Formula & Theory & Remark & Result \\
\hline
the gas-phase reaction Al(CH3CH(CH3)O)Cl2 → Al(CH3)Cl2 + CH3CHO & rev-vdW-DF2//PBE0-D3(BJ) & the same calculation in ωB97M-V missed its lab check on main-group barriers; the saddle lies below the separated products & transition-state enthalpy relative to reactants at 298 K, one step 125.5 kJ/mol \\
the gas-phase reaction MoO2(NMe2)2 → MoO2H(NMe2) + MeN=CH2 & ωB97M-V//PBE0-D3(BJ) & not checked against measurements & H$_{TS}$ − H$_{reactants}$ at 298 K, single step 199.5 kJ/mol; one-step activation free energy at 298 K and 1 bar 201 kJ/mol; one-step activation free energy at 500 K and 1 bar 202 kJ/mol; one-step activation free energy at 700 K and 1 bar 203 kJ/mol \\
gas-phase abstraction reaction of H atoms with SnCl$_4$ to give SnCl$_3$ and HCl & r²SCAN-D4//ωB97X-D3(BJ) & the same calculation in ωB97M-V missed its lab check on activation energies & activation enthalpy ΔH‡ at 298 K for the doublet pathway from isolated reactants -3.2 kJ/mol \\
gas-phase reaction SiBr(CH3)3 → Si(CH2)(CH3)2 + HBr & RPBE//PBE0-D3(BJ) & the same calculation in ωB97M-V missed its lab check on main-group barriers; the saddle lies below the separated products & transition-state enthalpy relative to reactants at 298 K, one step 260.3 kJ/mol \\